Compound  Symmetry  Case  Functional  Remark  Net spin on the atom (in its Voronoi cell) [electrons]
diamond cubic Si  Fd-3m  Sb on Si's site next to interstitial N, charge +1, spin 1/2, about Cs symmetry, nucleus: Si with 1 N at 1.77 Å and 3 Si at 2.33 to 2.44 Å, 3.04 Å from the atom with the most spin  PBEsol on HSE06 geometries  sensitive to the k-mesh  0.018